First-principles data

formula, system, method, remark, result
second intermediate in the aqueous cleavage of the Si-O bond of Si(OH)2F-OH by F⁻ with NH4⁺, "3 further explicit waters, etchant at 1 mol/L, its parts already together, associative path; at this point: adduct", B3LYP-D4/C-PCM, a structure keeps a stray imaginary mode, internuclear distance of the scissile Si–O bond to the leaving group 1.883 Å
third transition state in the aqueous cleavage of the Si-O bond of SiF3-OHf(OH)3 (a cluster model of a silicate of Hf) by HF, "3 further explicit waters, etchant at 1 mol/L, associative path; at this point: Si-O forms", B3LYP-D4/C-PCM, -, internuclear distance of the scissile Si–O bond to the leaving group 1.720 Å; abs(ν_imag) 56 cm-1; forming Si–O bond distance 2.944 Å; forming bond–leaving group bond angle 73 °
second intermediate state on the reaction path for Si–O bond rupture by H₃PO₄ in water-solvated Si(OH)₃-OSi(OH)₃ (cluster model for SiO₂), "1 further explicit water, etchant at 1 mol/L, associative path; at this point: adduct", B3LYP-D4/C-PCM, -, internuclear distance of the scissile Si–O bond to the leaving group 1.923 Å
second transition state in the aqueous cleavage of the Si-O bond of Si(OH)F2-OH by HO2⁻ (keeping its O-O bond), "3 further explicit waters, etchant at 1 mol/L, associative path; at this point: Si-O breaks and H transfer", B3LYP-D4/C-PCM, -, internuclear distance of the scissile Si–O bond to the leaving group 2.486 Å; abs(ν_imag) 112 cm-1
third saddle point along the reaction coordinate for Si–O cleavage by H₂F₃⁻ in water (SiO₂ modeled as a Si(OSiH₃)(OH)F-OSiH₃ cluster), "3 further explicit waters, etchant at 1 mol/L, associative path; at this point: Si-O breaks", B3LYP-D4/C-PCM, -, internuclear distance of the scissile Si–O bond to the leaving group 2.272 Å; abs(ν_imag) 155 cm-1
"third intermediate (INT3) in the aqueous HF cleavage of the Si-O bond of SiF₃-OSi(OH)₃, a cluster model of SiO₂", "6 further explicit waters, etchant at 1 mol/L, associative path; at this point: adduct", B3LYP-D4/C-PCM, -, internuclear distance of the scissile Si–O bond to the leaving group 1.906 Å
"second transition state for breaking the Si-O bond between Si(CH₃)(OH)₂ and OSiH₃ with H₃PO₄ in aqueous solution, in a cluster model of a low-k organosilicate", "2 further explicit waters, etchant at 1 mol/L, associative path; at this point: Si-O breaks and 3 H transfers", B3LYP-D4/C-PCM, -, internuclear distance of the scissile Si–O bond to the leaving group 1.931 Å; abs(ν_imag) 457 cm-1
"the third transition state in the aqueous cleavage of the Si-O bond of Si-OH at a corner of the cage Si4O6, whose other corners bear H (a cluster model of SiO2) by OH⁻", "3 further explicit waters, etchant at 1 mol/L, associative path; at this point: Si-O breaks", B3LYP-D4/C-PCM, -, internuclear distance of the scissile Si–O bond to the leaving group 2.490 Å; abs(ν_imag) 73 cm-1